SrVO$_3$ (P2$_1$/m), Sb incorporated on the vanadium sublattice, 1 in 6 by r2SCAN+D3(BJ) -> net spin moment of the cell 4 μB, largest spin moment on one atom 0.753 μB
HgMnO$_3$ (R-3), neutral Hg vacancy, 40-atom cell by PBEsol (remark: doubtful: the moment doesn't fit the electron count, so bands are partly filled on this k-mesh) -> net spin moment of the cell 1.549 μB, largest spin moment on one atom 2.361 μB